Simulation summary

| Compound | Symmetry | System | Theory | Remark | Result |
|---|---|---|---|---|---|
| alpha-quartz silica | P3₂21, No. 154 | gallium replacing silicon (GaSi), charge +1, spin 1, about C1 symmetry, nucleus: O with 1 Si at 1.69 Å and 1 Ga at 1.93 Å, with the most spin, mean of 2 alike | hybrid DFT (HSE06) | HSE06, which gave the structure, may spread the hole too far | ¹⁷O isotropic hyperfine coupling constant -24.2 MHz; ¹⁷O dipolar hyperfine coupling T (A∥ = a_iso + 2T) -60.6 MHz; ¹⁷O NQCC -12.5 MHz; electric field gradient asymmetry parameter 0.65; spin density integrated over the atom's Voronoi cell 0.798 electrons; s-orbital spin population in the atom's PAW sphere 0.012 electrons |
| HZO | Pc, No. 7 | titanium replacing hafnium (TiHf), polar orthorhombic phase, Hf and Zr in alternate (001) planes, charge -1, spin 1/2, about C1 symmetry, nucleus: O with 1 Ti at 2.03 Å and 2 Zr at 2.03 to 2.15 Å, 2.03 Å from the atom with the most spin | r²SCAN on HSE06 geometries | in a test radical the isotropic part was over 25% off the all-electron value | ¹⁷O isotropic hyperfine coupling constant 3.83 MHz; ¹⁷O dipolar hyperfine coupling T (A∥ = a_iso + 2T) -0.83 MHz |
| hafnium silicate | I4₁/amd, No. 141 | silicon vacancy (VSi), charge -3, spin 1/2, about Cs symmetry, nucleus: O with 2 Hf at 2.05 to 2.13 Å and 1 O at 2.22 Å, with the most spin | DD-PBE0 on HSE06 geometries | this charge is never the stable one | ¹⁷O isotropic hyperfine coupling constant -70.5 MHz; ¹⁷O dipolar hyperfine coupling T (A∥ = a_iso + 2T) -131 MHz; ¹⁷O NQCC -14.7 MHz; spin density integrated over the atom's Voronoi cell 0.874 electrons |
| monoclinic hafnium oxide | P2₁/c, No. 14 | titanium replacing hafnium (TiHf), charge -1, spin 1/2, about C1 symmetry, nucleus: O with 1 Ti at 2.03 Å and 2 Hf at 2.03 to 2.09 Å, 2.03 Å from the atom with the most spin | DD-PBE0 on HSE06 geometries | - | ¹⁷O isotropic hyperfine coupling constant 4.35 MHz; ¹⁷O dipolar hyperfine coupling T (A∥ = a_iso + 2T) -1.92 MHz; ¹⁷O NQCC -1.09 MHz; spin density integrated over the atom's Voronoi cell 0.014 electrons |
| zincite (zinc oxide) | - | complex formed by the zinc vacancy and silicon replacing zinc (VZn–SiZn), charge +1, spin 1/2, about C1 symmetry, nucleus: O with 3 Zn at 2.00 to 2.01 Å, with the most spin | hybrid DFT (HSE06) | - | ¹⁷O isotropic hyperfine coupling constant -55.4 MHz; ¹⁷O dipolar hyperfine coupling T (A∥ = a_iso + 2T) -127 MHz; ¹⁷O NQCC -13.4 MHz; electric field gradient asymmetry parameter 0.00; spin density integrated over the atom's Voronoi cell 0.868 electrons; s-orbital spin population in the atom's PAW sphere 0.013 electrons |
| IGZO | P2/m, No. 10 | complex formed by the indium vacancy and antisite gallium on the zinc sublattice (VIn–GaZn), Ga and Zn ordered in rows, charge -1, spin 1/2, on the In site with 6 O at a mean 2.19 Å, about Cs symmetry, nucleus: O with 1 Zn at 2.02 Å and 2 In at 2.22 to 2.23 Å, with the most spin | hybrid DFT (HSE06) | - | ¹⁷O isotropic hyperfine coupling constant -50.6 MHz; ¹⁷O dipolar hyperfine coupling T (A∥ = a_iso + 2T) -133 MHz; ¹⁷O NQCC -14.6 MHz; electric field gradient asymmetry parameter 0.02; spin density integrated over the atom's Voronoi cell 0.927 electrons; s-orbital spin population in the atom's PAW sphere 0.013 electrons |
| monoclinic zirconia | P2₁/c, No. 14 | carbon interstitial (Cᵢ), charge +3, spin 1/2, about C1 symmetry, nucleus: O with 4 Zr at 2.10 to 2.32 Å, 2.48 Å from the atom with the most spin | hybrid DFT (HSE06) | this charge is never the stable one | ¹⁷O isotropic hyperfine coupling constant -19.0 MHz; ¹⁷O dipolar hyperfine coupling T (A∥ = a_iso + 2T) -5.79 MHz; ¹⁷O NQCC -1.26 MHz; electric field gradient asymmetry parameter 0.78; spin density integrated over the atom's Voronoi cell 0.039 electrons; s-orbital spin population in the atom's PAW sphere 0.002 electrons |
| bixbyite In2O3 | Ia-3 | vacancy of In, charge 0, spin 1/2, on the In site with 6 O at a mean 2.19 Å, about C2 symmetry, nucleus: O with 1 O at 1.31 Å and 1 In at 2.47 Å, with the most spin, mean of 2 alike | hybrid DFT (HSE06) | - | ¹⁷O isotropic hyperfine coupling constant -48.8 MHz; ¹⁷O dipolar hyperfine coupling T (A∥ = a_iso + 2T) -84.0 MHz; spin density integrated over the atom's Voronoi cell 0.480 electrons; s-orbital spin population in the atom's PAW sphere 0.009 electrons; p-orbital spin population in the atom's PAW sphere 0.399 electrons |